Calculated properties

compound & case & functional & remark & overall energy barrier (largest increase from any state to a subsequent one, including desorption) [eV] \\
\hline
fluorinated bixbyite Y2O3(111) surface with 3.1 bridging F/nm² & etch step *YF + *O + HF(g) + HF(g) → *YF-F + *O-H + HF(g) (HF splitting its H-F bond over YF and O, with a second HF as the proton's relay), at a site with one Y that starts bonded to O at 2.21, O at 2.27, O at 2.30, O at 2.32, O at 2.34 and F at 2.40 Å, 1.94 nm² cell & HSE06-D3(BJ)//r2SCAN+rVV10 & not checked against measurements; no saddle was found & 0.73 \\